Calculated properties

When Cs2MgGeTe4 in I-42m is calculated with HSE, the calculated direct band gap is 2.008 eV.
When Sc$_2$InYN$_4$ in No. 99 is calculated with M06-SX, the calculated direct band gap is 1.706 eV.